Computed values

We ran DD-r2SCAN on the hydrogen-phosphorus pair (H_i–P_C) in 4H-SiC (P63mc) (C k-site, spin moment 1 μB at q = +1, 0 μB at q = 0, not the ground-state structure at q = +1 but a metastable one) (remark: one charge is never the lowest (negative U); such barriers missed their lab check, and real ones can be far lower) and found that its ΔE_b for electron capture, q = +1 (classical, from potential energy curves along the configuration coordinate) is 1.57 eV, its Marcus barrier for electron capture in charge state +1 is 2.35 eV, its classical hole-capture energy barrier from the crossing of the configuration-coordinate curves, initial charge 0 is 0.01 eV and its nonradiative hole capture barrier in the Marcus approximation, charge state 0 before capture is 0.00 eV.
When the vacancy-aluminum pair (V_O–Al_Ga) in monoclinic Ga2O3 (mean bond lengths 2.00 Å to the 6 O neighbours of the Ga site and 2.01 Å to the 4 Ga neighbours of the O site, net magnetization 0 μB at charge +2 and 1 μB at charge +1, metastable configuration of charge +1) is calculated with HSE06 hybrid DFT (remark: one charge is never the lowest (negative U); it has rearranged away from the named sites; the pair isn't bound at some charges; the host also self-traps holes; such barriers missed their lab check, and real ones can be far lower), the classical hole-capture energy barrier from the crossing of the configuration-coordinate curves, initial charge +1 is 1.52 eV.